Calculated properties

According to GGA-PBE, hexagonal zinc telluride (No. 186) has a lowest q = 0 optical phonon frequency ν_opt (minus sign if imaginary) of 43.06 cm^-1.

According to MACE-MPA-0 (machine-learned potential), hexagonal HfSeTe (No. 186) (remark: doubtful: it includes the strain energy of another functional's geometry) has a heat of formation of -0.96 eV atom⁻¹.

At the GGA-PBEsol level, a sheet of CaH2O2 shows an ionisation energy of 4.87 eV.

At the GGA-PBEsol level, tetragonal Ba3ZrTi2O9 (No. 123) shows an a of 4.060 Å, a cell parameter along the c axis of 12.08 Å, a volumetric mass density of 6.197 g/cc and a ⟨dNN⟩ of 2.158 Å.

At the DFT-LDA level, fluorite-type SiO2 (Fm-3m) (remark: doubtful: it includes the strain energy of another functional's geometry) shows an E − E(P212121) of 1090 meV atom⁻¹.

At the MACE-MPA-0 (machine-learned potential) level, CeMg2Si2-type BaPd2As2 (remark: doubtful: it relaxed to a cell whose proportions differ from the given one's by over 8%) shows an atomic volume of 22.6 Å^3/atom.

According to GGA-PBEsol, rhombohedral Y2O3 (yttrium(III) oxide) (No. 167) (biaxial ε∥ = +0.75%, (0001) plane) has a calculated Eg^dir of 4.328 eV. As measured, unstrained Y2O3 (Ia-3) has a band gap of 5.6 eV (approximate).

At the GGA-PBEsol level, tetragonal ordered Hf0.5Ti0.5N (No. 123) shows an atomic volume of 10.5 Å^3/atom.